Computed values

We ran vdW-DF2 on the (0 1 0) face of sanguite (KCuCl3) (13.7 Å thin film) (remark: not the ground state) and found that its net magnetic moment μ is 0.20 μB/atom.
When the (0 1 0) face of Ta3WMo intermetallic (C2/m, monoclinic) (9.1 Å thin film) is calculated with EAM (force field), the surface formation energy is 2.14 J/m2.